crystal & case & method & remark & result \\
\hline
the reaction Mo(C6H6)2(NH3)* → Mo(C6H6)2* + NH3* on Mo/N-terminated β-Mo2N(001) & - & optB88-vdW//rev-vdW-DF2 & the same calculation in rev-vdW-DF2 missed its lab check; an adsorbate's ring lies on the surface, and has nearly left its metal; no saddle, as the path falls straight to the products; the top lies below the separated reactants or products & proposed-path barrier height above the adsorbed initial state 0.79 eV \\
splitting of surface-bound AlI₃ into surface-bound AlI₂ and I on the Al/Rh-terminated (110) face of RhAl already carrying 3.0 CH₂CHCH₂ adsorbates per square nanometer & slab cell with a surface area of 1.01 nm² & optB88-vdW//rev-vdW-DF2 & the same calculation in rev-vdW-DF2 missed its lab check on clean surfaces' barriers; no saddle, and the path may rise further & proposed-path barrier height above the adsorbed initial state 0.77 eV; barrier along the proposed path, relative to the gas-phase reactant -1.58 eV \\
loss of one H from SiH₂OC(CF₃)(CHC(CF₃)(O))* to form SiHOC(CF₃)(CHC(CF₃)(O))* and H* on iridium (100) & - & RPBE//rev-vdW-DF2 & no saddle was found on the path & proposed-path barrier height above the adsorbed initial state 0.03 eV \\
Cl–H bond cleavage in HCl* on Si-terminated NbSi₂(101̄2) precovered to 13.7 O per nm² & slab cell with a surface area of 1.53 nm² & r2SCAN+rVV10//rev-vdW-DF2 & the same calculation in rev-vdW-DF2 missed its lab check on clean surfaces' barriers; the surface itself rearranges; the layer rearranges into a lower form than its reference; an adsorbed state may be short-lived; only a state on top of the layer, and a chemisorbed one may have been missed; the layer has a lower arrangement that the search missed; counts from the reactant's rearranged layer; the top may be too high, as its layer is in a higher form than the reactant's; may include a further rebuilding of the surface; a lower path, on which other bonds change too, may exist; no saddle, as the path falls straight to the products & proposed-path barrier height above the adsorbed initial state 0.17 eV \\
surface reaction SiHCl_ads → SiH_ads + Cl_ads on Ti₅Si₃(0001), Si/Ti termination & - & optB88-vdW//rev-vdW-DF2 & the same calculation in rev-vdW-DF2 missed its lab check; the program warned about an electronic state; no saddle, and the path may rise further & proposed-path barrier height above the adsorbed initial state 0.12 eV \\
MoO₂I₂* dissociation to MoOI₂* and O* on Mo/Si-terminated t-MoSi₂(110) & - & rev-vdW-DF2 & this method missed its lab check; it probably has a faster way to split; no saddle, as the path falls straight to the products & proposed-path barrier height above the adsorbed initial state 0.15 eV; barrier along the proposed path, relative to the gas-phase reactant -4.32 eV \\
the reaction Ru(C6H6)(tmm)* → Ru(tmm)* + C6H6* on Ru(0001) precovered with 3.1 tmm per nm² & 1.59 nm² cell, tmm: trimethylenemethane & RPBE//rev-vdW-DF2 & no saddle, and the path may rise further; the reactant is unbound in this method, so this means little & proposed-path barrier height above the adsorbed initial state 6.13 eV \\
the reaction Rh(Me-amd)(CO)2* → Rh(CO)2* + Me-amd* on Rh(111) precovered with 5.1 C2H5 per nm² & 1.57 nm² cell, Me-amd: N,N'-dimethylacetamidinate & optB88-vdW//rev-vdW-DF2 & the same calculation in rev-vdW-DF2 missed its lab check on clean surfaces' barriers; a ligand is bound by another atom than usual; no saddle, and the path may rise further & proposed-path barrier height above the adsorbed initial state 1.41 eV \\